GGA-PBE predicts that Nb2O6PbSr (P4/mmm) (-2% uniaxial strain along [001]) has an electronic DOS in a window of about ±0.2 eV centered on the Fermi energy of 0.317 states/eV per atom, a strain energy of 4.872 meV per atom and a uniaxial stress σ (positive in tension) of -5.682 GPa.
GGA-PBEsol predicts that BaO6SrZr2 (Amm2) has a maximum distance from O to its first-shell neighbors of 2.107 Å.